Simulation summary

| formula | space group | system | theory | remark | result |
|---|---|---|---|---|---|
| monoclinic Mo2SSe2Te | Pm, No. 6 | -1% [010] uniaxial strain | r2SCAN+D3(BJ) | - | strain energy 1.198 meV per atom; uniaxial normal stress (compression negative) -1.754 GPa |
| monoclinic HgZnS2 | Cm, No. 8 | +1.5% [010] uniaxial strain | Stillinger-Weber (force field) | - | strain energy 1.353 meV per atom; uniaxial normal stress (compression negative) 1.261 GPa |
| hexagonal-diamond Ge | P63/mmc | +1.2% biaxial strain in the (10-10) plane | DFT-PBE | - | strain energy 3.124 meV per atom; ⟨σ_∥⟩ (tension positive) 1.682 GPa |
| hexagonal Y2SSe2 | P-6m2, No. 187 | (0001) in-plane biaxial strain of -1% | DFT-PBEsol | - | strain energy 3.218 meV per atom; ⟨σ_∥⟩ (tension positive) -1.756 GPa |
| Ga3AlAs4 | P3m1 | +1.5% biaxial strain in the (0001) plane | DFT-PBEsol | doubtful | strain energy 5.061 meV per atom |
| orthorhombic K2TlInO2Se2 | Pmm2, No. 25 | [100]–[001] shear strain: +2.4% | PET-OMat-S (machine-learned potential) | - | strain energy 0.278 meV per atom; shearing stress (τ) 0.137 GPa |
| hexagonal Rh2Al5 | P6_3/mmc, No. 194 | ε_biax = +1.5% in the (10-10) plane, all other strains zero | PET-MAD-S 1.6 (machine-learned potential) | - | strain energy 6.542 meV per atom; ⟨σ_∥⟩ (tension positive) 4.436 GPa |
| monoclinic ScGaAl2N4 | Pm, No. 6 | (001) in-plane biaxial strain of -1.6% | DFT-PBE | - | strain energy 5.852 meV per atom; ⟨σ_∥⟩ (tension positive) -4.871 GPa |
| CdZn3S3Se | Pm | +1.5% biaxial strain in the (001) plane, other dimensions held | Stillinger-Weber (force field) | - | strain energy 5.330 meV per atom; ⟨σ_∥⟩ (tension positive) 2.536 GPa |
| trigonal Al3NPAs | P3m1, No. 156 | (0001) in-plane biaxial strain of -2.4% | DFT (LDA) | - | strain energy 11.09 meV per atom; ⟨σ_∥⟩ (tension positive) -4.388 GPa |
| Ti4NbN5 | R-3m | +1.5% uniaxial strain along [0001] | GFN1-xTB (tight binding) | - | strain energy 1.767 meV per atom; uniaxial normal stress (compression negative) 3.927 GPa |
| monoclinic Y6InGaN8 | C2/m, No. 12 | +1.6% [010] uniaxial strain | MACE-MPA-0 (machine-learned potential) | - | strain energy 1.872 meV per atom; uniaxial normal stress (compression negative) 2.651 GPa |